Calculated properties

Formula  Symmetry  System  Method  Result
InPS3Se  No. 1  +1.5% uniaxial strain along [001]  DFT (r2SCAN)  distance from S to its farthest first-shell neighbor 2.053 Å; average lateral strain -0.380 %
FrRbAg2Te2  No. 164  at 1.5 GPa  hybrid DFT (HSE06)  change in cell volume -5.983 %
MgGaAlSeSTe2  No. 1  -  WC  calculated VBM–CBM gap 1.68 eV
GaAl2N3  I4/mmm  -0.8% biaxial strain in the (001) plane  DFT (r2SCAN)  lowest optical-branch frequency at the BZ center (negative for an imaginary mode) 208.0 1/cm; average lattice thermal conductivity at 300 K 31.72 W/m·K; 300 K lattice thermal conductivity (LTC) transverse to the c axis 36.30 W/m·K; mean phonon thermal conductivity κ_ph at 300 K, excluding phonon-isotope scattering 32.00 W/m·K